DFT results

We ran harmonic transition-state theory on optB88-vdW//rev-vdW-DF2 on the transfer of one iodine atom from CH3CH2I* to the surface, leaving C2H5*, on Mo(110) initially covered with 2.3 Cp rings/nm² (surface cell area 1.75 nm²) (remark: the same calculation in rev-vdW-DF2 missed its lab check on clean surfaces' barriers; any barrier to entering the layer is left out) and found that its log10 of the reactive uptake coefficient at 300 °C, excluding site blocking by the layer is 0.0.
We ran harmonic transition-state theory on r2SCAN+rVV10//rev-vdW-DF2 on the reaction Ru(CH2CHCHCH2)(PhEt)* → Ru(CH2CHCHCH)(PhEt)* + H* on Ru(10-15) precovered with 1.2 PhEt per nm² (1.69 nm² cell, PhEt: ethylbenzene) (remark: the same calculation in rev-vdW-DF2 missed its lab check on clean surfaces' barriers; may be too fast, as any rise to the separated fragments isn't counted) and found that its log10 of the reactive uptake coefficient at 300 °C, excluding site blocking by the layer is 0.0.